With rev-vdW-DF2, we obtain for the surface reaction SiHF$_{3}$_ads → SiHF$_{2}$_ads + F_ads on tetragonal MoSi$_{2}$(110) terminated by both Mo and Si atoms (remark: it probably has a faster way to split) a TS F···Si distance (bond cleavage) of 2.98 Å, a magnitude of the imaginary frequency at the transition state in the rigid-slab approximation of 14 1/cm, a Q$_{ads}$^TS (Bader, net) of -1.00 e and a ZPE correction to E$_{a}$,fwd of -0.04 eV. Calculations on CH$_{2}$OH adsorbed on Rh(211) with a precoverage of 9.4 CO nm⁻² (supercell area of 1.07 nm²) with rev-vdW-DF2 yield a shortest C-Rh distance (adsorbate C, surface Rh) of 2.15 Å, a shortest O-Rh distance (adsorbate O, surface Rh) of 2.17 Å, a maximum C–H bond distance in the adsorbate of 1.10 Å, a d_C–O of the adsorbed species of 1.43 Å and a d_O–H of the adsorbed species of 0.99 Å. With HSE06 (partly with r2SCAN force constants) + T-matrix and Boltzmann transport, we obtain for Ga on Sn's site in rutile SnO2 (space group P42/mnm) (charge +1, no free-carrier scattering, 1e20 defects/cm³, averaged over directions) (remark: the same calculation in r2SCAN missed its lab check on dopants that give free carriers; the defect's scattering is probably a little low) a phonon thermal conductivity at 300 K with mean free paths limited to 20 nm by boundary scattering of 9.89 W/mK, a phonon thermal conductivity at 300 K with mean free paths limited to 100 nm by boundary scattering of 16.6 W/mK and a phonon thermal conductivity at 300 K with mean free paths limited to 1000 nm by boundary scattering of 24.6 W/mK. Calculations on the reaction Ru(cyclo[C(CHCH3)CHCHCHCH])* → Ru* + cyclo[C(CHCH3)CHCHCHCH]* on Ru/Si-terminated CsCl-type RuSi(110) precovered with 12.3 Si per nm² (supercell area of 0.97 nm²) with rev-vdW-DF2 (remark: this method missed its lab check on clean surfaces' barriers; the surface itself rearranges) yield a forward barrier E$_{a}$,fwd, referenced to the adsorbed reactant of 1.32 eV, an E$_{a}$,rev (from separately adsorbed products) of 1.36 eV and a ΔΔE_TS (covered − clean, each vs. gas phase) of -1.32 eV.